First-principles data

Within DFT (r2SCAN), In3Al3NP5 (P3m1) (at 4.5 GPa) is found to have a volume change of -4.661 %. Mg3CaO4 (Cmmm) was studied in PBEsol+D3, where its computed minimum direct energy gap equals 4.015 eV. Within PET-OMAD-S (machine-learned potential), δ′-NbN (P63/mmc) (at 2.5 GPa) (remark: without LO-TO splitting) is found to have a highest optical phonon frequency at Γ of 668 cm^-1. Within DFT (r2SCAN), Au6Zn2Cu (P-1) is found to have an E_form of -0.14 eV per atom. Within rev-vdW-DF2, Ba2SrCaBi2Br2 (R3m) is found to have a compression modulus of 26 GPa. Within TM, CsCd2GaSe4 (I-42m) is found to have a cell volume per atom of 28.5 Å3/atom. Sr3CaN2Br2 (R-3m) was studied in SevenNet-0 (machine-learned potential), where its E_form equals -1.31 eV per atom. VIrO4 (Cmmm) was studied in DFT (r2SCAN), where its cell volume per atom equals 10.2 Å3/atom. TiPdIn (Cmcm) was studied in DFT (r2SCAN), where its spin polarization near E_F equals -16.05 %, its orientationally averaged unscreened plasma frequency equals 3.213 eV and its directionally averaged resistivity–mean free path product equals 17.69 10⁻¹⁶ Ω m². TiVSn2O8 (Immm) was studied in PET-OMat-S+D3(BJ) (machine-learned potential) (remark: doubtful: the cell and its end members may not have kept one structure), where its energy relative to the composition-weighted average of VSnO4 and TiSnO4 in their Cmmm forms equals 6.335 meV/atom. Within DFT (r2SCAN), Pt5SnSb (P4/mmm) is found to have a cell volume per atom of 17.6 Å3/atom. Within DFT (r2SCAN), Cu2Sc2STe3 (C2) (+0.5% biaxial strain in the (100) plane) is found to have an E(ε) − E(0) of 0.335 meV/atom and a half-trace of the in-plane stress tensor (compression negative) of 0.452 GPa. Ga4TeS3 (P3m1) (-1.5% biaxial strain in the (0001) plane) was studied in r2SCAN+D3(BJ), where its lowest q = 0 optical phonon frequency ν_opt (minus sign if imaginary) equals 20.24 cm^-1. Within PET-OMAD-S (machine-learned potential), Li2InO2F (P-3m1) is found to have a shear modulus (VRH average) of 42.41 GPa, a Hill-averaged Young's modulus of 108.5 GPa, an elastic stiffness constant C11 of 194.3 GPa, an elastic stiffness constant C12 of 72.06 GPa, an elastic stiffness constant C13 of 26.89 GPa and an elastic stiffness constant C33 of 127.3 GPa. TaMoS3Te (P3m1) was studied in rev-vdW-DF2, where its cell volume per atom equals 20.6 Å3/atom. Within hybrid DFT (HSE06), NaBa4CuC2O10 (I-42m) (at 12 gigapascals) is found to have a cell volume per atom of 12.9 Å3/atom. Within PET-OMAD-S (machine-learned potential), ZrSnO4 (Cmmm) (at 8 gigapascals) is found to have a cell volume per atom of 12.0 Å3/atom. Within DFT (r2SCAN), ordered Mg0.5Zn0.5O (Pmmn) ((100) in-plane biaxial strain of +3%, no out-of-plane cell relaxation) is found to have an E(ε) − E(0) of 21.19 meV/atom and a half-trace of the in-plane stress tensor (compression negative) of 11.39 GPa. Sc2ZrN3 (Immm) (ε = -1.5% along [010], all other strain components zero) was studied in hybrid DFT (HSE06) (remark: without LO-TO splitting), where its highest optical phonon frequency at Γ equals 565 cm^-1. Within DFT (r2SCAN), NaReCl6 (R-3) is found to have a volumetric mass density of 3.191 g/cm³, an average distance from each atom to its closest neighbor of 2.389 Å, a cell parameter along the c axis of 6.974 Å and a Na-site bond length averaged over the 12 nearest neighbours of 3.476 Å. Within r2SCAN+rVV10, SrMg2Ti2O7 (Imm2) (at 12 gigapascals) is found to have a cell volume per atom of 10.2 Å3/atom. Within DFT (PBEsol), V2CIn (P6_3/mmc) is found to have an E_form of -0.44 eV per atom. HgZn3SeTe3 (Pmm2) was studied in DFT (r2SCAN) (remark: without LO-TO splitting), where its highest optical phonon frequency at Γ equals 191 cm^-1. ZnRh2In (Fm-3m) was studied in DFT (PBEsol) (remark: without LO-TO splitting), where its highest optical phonon frequency at Γ equals 211 cm^-1.